Simulation summary

- reaction HfCpNCl* → HfCpN* + Cl* on Hf/N-terminated HfN(100): rev-vdW-DF2 (remark: this method missed its lab check) activation barrier from the adsorbed reactant 0.83 eV
- a shorted capacitor of polar (Pca21) Hf0.5Zr0.5O2 (001) between V(111) electrodes, 8 cation planes thick, ordered alloy, bcc V strained to fit the film, abrupt single-domain model, polarization counted from cubic fluorite: r2SCAN+rVV10 (remark: not checked against measurements) lower principal strain of the electrode to fit the film (positive if tensile) -1.3 %, higher principal strain of the electrode to fit the film (positive if tensile) 4.4 %
- beta-Ga2O3 (space group C2/m), N on O's site next to interstitial H, on the O site with 3 Ga neighbours at a mean 1.87 Å, net spin 0 μB at charge +2 and 1 μB at charge +1, in a metastable form at charge +1: DD-r2SCAN (remark: a lower electronic state was found; one charge is never the lowest (negative U); the pair isn't bound at some charges; from an extrapolated curve; such barriers missed their lab check, and real ones can be far lower) classical capture barrier from the configuration-coordinate curves (electron capture at charge +2) 0.04 eV, Marcus capture barrier (electron capture at charge +2) 0.01 eV
- amorphous indium-zinc oxide (1:1 In:Zn), In atom (with a share of the trapped electrons; neighbours O at 2.16, 2.26, 2.27, 2.29 and 2.29 Å; nearest metal Zn at 3.13 Å; 1.96 Å from the defect) at an O vacancy (charge 0; the missing O was bonded to 3 In; nearest metals In at 2.0 Å, In at 2.3 Å, In at 2.6 Å, Zn at 3.2 Å and Zn at 3.3 Å): HSE06 ΔSCF on r2SCAN geometries (remark: not checked against measurements; a learned potential made the glass; it may ionize in a larger cell) core-level In 3d binding-energy shift (relative to its element's mean in the defect-free film) -0.73 eV
- the intermediate in the aqueous cleavage of the Si-H bond of SiH2(NH2)-H (a cluster model of hydrogen-rich nitride or polysilazane) by water, 3 further explicit waters, in pure water, associative path; at this point: adduct: ωB97M-V/SMD//B3LYP-D4 Si-H Wiberg bond order (bond to the leaving group) 0.91, intrinsic atomic orbital charge on the central Si 0.98 e, intrinsic atomic orbital charge on the leaving H -0.20 e, Si-O Wiberg bond order (new bond) 0.54
- loss of one H atom from adsorbed (CH₃)₃CNH₂ to the Pt(111) surface, leaving CH₃C(CH₂)(CH₃)NH₂* and H*: rev-vdW-DF2 (remark: this method missed its lab check) activation barrier from the adsorbed reactant 0.84 eV, energy of the transition state relative to the gas-phase reactant -0.72 eV
- tetragonal RuO₂ (space group P4₂/mnm), cleavage fracture on (100) planes, rutile phase, oxygen termination on both faces, cut through a 0.50 Å interlayer gap: r²SCAN (remark: alternating moments, which are left out, would lower it) rigid separation energy (at a rigid opening of 1.4 Å) 3.636 J/m², rigid separation energy (at a rigid opening of 1.9 Å) 4.058 J/m², rigid separation energy (at a rigid opening of 2.6 Å) 4.277 J/m², rigid separation energy (at a rigid opening of 3.6 Å) 4.360 J/m², rigid separation energy (rigidly separated, far apart) 4.373 J/m²
- amorphous phase of In-Ga-Zn-O with 1:3:2 cation stoichiometry, O atom (of a hydroxyl; neighbours Ga at 1.86 Å (which has 4 O), Zn at 2.07 Å (5 O); H at 0.969 Å; 0.97 Å from the defect) at interstitial H (charge -1; as a hydroxyl; nearest metals Ga at 2.3 Å, Zn at 2.5 Å, Zn at 3.0 Å, In at 3.2 Å and Zn at 3.4 Å): LAK ΔSCF on r2SCAN geometries (remark: a learned potential made the glass; metals trap two of the electrons, and in HSE06 such forms are almost never as stable as charge +1; without the cell's charged background, about 0.2 eV higher per unit of positive charge) core-level O 1s binding-energy shift (relative to its element's mean in the defect-free film) 2.01 eV
- CH₃I adspecies on the Si termination of Mo₅Si₃(110): rev-vdW-DF2 (remark: this method missed its lab check on binding energies) harmonic free energy of adsorption at 10 Pa (200 °C) 0.24 eV, harmonic free energy of adsorption at 10 Pa (300 °C) 0.47 eV, harmonic free energy of adsorption at 10 Pa (400 °C) 0.69 eV
- gaseous NbCl5(NMe3), name: pentachloro(trimethylamine)niobium: binary-encounter-Bethe (BEB) theory on G0W0 levels//ωB97X-D3(BJ) (remark: not checked against measurements) electron-impact ionization rate coefficient (Maxwellian electrons, kT = 2 eV) 6.6e-16 m³/s, electron-impact ionization rate coefficient (Maxwellian electrons, kT = 3 eV) 6.3e-15 m³/s, electron-impact ionization rate coefficient (Maxwellian electrons, kT = 5 eV) 4.4e-14 m³/s, electron-impact ionization rate coefficient (Maxwellian electrons, kT = 10 eV) 2.4e-13 m³/s
- the gas-phase protolysis Ir(CH2CHCHCH2)Cp + N2H4 → Ir(CH2CHCHCH2)(NH2NH) + CpH: PW6B95-D3(BJ)//ωB97X-D3(BJ) (remark: the same calculation in ωB97M-V missed its lab check on transition metals' reaction enthalpies) reaction enthalpy at 298 K 153.6 kJ/mol
- antiferrodistortive TiSrO₃, complex formed by an interstitial hydrogen atom and an oxygen vacancy (Hᵢ–V(O)), charge +1, Cs but nearly C2v symmetry, local vibrational mode: the highest of 3: HSE06 at r2SCAN's lattice (remark: the perfect host has unstable modes in r2SCAN; the H fills the vacancy; rough, as the stretch pulls hard on its neighbours) harmonic wavenumber (70-site cell, one k-point) 1249 cm-1
- amorphous Ga-Zn oxide (Ga:Zn = 2:1), Zn atom (bonded to 4 O and 1 H; to 5 O without the defect; 1.78 Å from the defect) at an O vacancy holding two H (charge +2; as one H on metal and a hydroxyl; the missing O was bonded to 2 Ga and 2 Zn; nearest metals Ga at 1.7 Å, Ga at 2.3 Å, Zn at 2.4 Å, Zn at 2.5 Å and Ga at 3.5 Å): r²SCAN (remark: not checked against measurements; a learned potential made the glass; without the cell's charged background, about 0.2 eV higher per unit of positive charge; with the core hole its sign may differ) initial-state Zn 1s binding-energy shift (relative to its element's mean in the defect-free film) 0.58 eV, initial-state Zn 1s binding-energy shift (relative to the same atom without the defect) 0.46 eV
- clean (110)-oriented InAs surface, C atom (in C3H9Si; bonded to 3 H and Si; one of 3 alike) of the adsorbed product of the step SiMe3(NMe2) → SiMe3* + NMe2*, 0.64 nm⁻² coverage: HSE06 ΔSCF on r2SCAN+rVV10 geometries (remark: its lab check passed, but had no case like this; the product may have lower forms) core-level C 1s binding energy (from the vacuum level of the adsorbate-free surface, calibrated to one measured line) 288.76 eV
- amorphous phase of In-Ga-Zn-O with 2:1:3 cation stoichiometry, Zn atom (bonded to 4 O; 3.85 Å from the defect) at interstitial H (charge -1; as H on metal; nearest metals Ga at 1.6 Å, In at 2.1 Å, In at 2.9 Å, Zn at 3.4 Å and Ga at 3.7 Å): HSE06 on r2SCAN geometries (remark: such values missed their lab check; a learned potential made the glass; usually not the lowest form at this charge; includes a lasting rearrangement of the glass) quadrupole coupling C_Q of ⁶⁷Zn 21.6 MHz
- cubic OsSi (space group Pm-3m), unsupported (111) film with a thickness of 1.1 nm, made, 13-layer slab, Si-terminated on both sides: PBEsol on rescaled r2SCAN geometries (remark: not checked against measurements) excess energy over the bulk crystal (0 K, surplus atoms referred to diamond Si) 0.226 eV/atom, excess energy per nominal surface area (0 K, surplus atoms referred to diamond Si) 1.57 J/m²